Simulation summary

layered hexagonal (held flat) ZnO with Cd on 33.3% of the cation sites, stress-free, one quasi-random Zn32Cd16O48 cell
functional: GGA-PBEsol
remark: not checked against measurements
energy relative to the wurtzite phase: 99.6 meV per formula unit

Na+Sc co-substituted rocksalt ZnO (cation-site fractions: 4.17% Na, 4.17% Sc), fully relaxed, single Zn<sub>44</sub>Na<sub>2</sub>Sc<sub>2</sub>O<sub>48</sub> SQS
functional: r2SCAN meta-GGA
remark: the same calculation in r2SCAN+rVV10 missed its lab check
energy relative to the wurtzite phase: 146.8 meV per formula unit